Within hybrid DFT (HSE06), antisite C on the Si sublattice neighboring a native C interstitial (C_Si–C_i) in 4H-silicon carbide (4H polytype, charge -1, spin 1/2, on the quasi-cubic site of Si, about Cs symmetry, nucleus: C with 1 C at 1.58 Å and 3 Si at 1.84 to 1.94 Å, 2.4 Å from the atom with the most spin, mean of 2 alike) is found to have a ¹³C Fermi contact term a of 45.4 MHz, an axial component b of the carbon-13 hyperfine tensor (A∥ = a + 2b) of 3.97 MHz, a Voronoi spin population of the atom of 0.041 electrons, a s-orbital spin population in the atom's PAW sphere of 0.007 electrons and a p-orbital spin population in the atom's PAW sphere of 0.020 electrons.
Mg on C's site next to a vacancy of C in C [Fd-3m] (charge -1, spin 3/2, about C2h symmetry, nucleus: C with 4 C at 1.54 to 1.55 Å, 2.42 Å from the atom with the most spin, mean of 4 alike) was studied in r2SCAN on HSE06 geometries (remark: the ground state is unsure; in a test radical the isotropic part was over 25% off the all-electron value), where its ¹³C Fermi contact term a equals 8.73 MHz and its axial component b of the carbon-13 hyperfine tensor (A∥ = a + 2b) equals 1.50 MHz.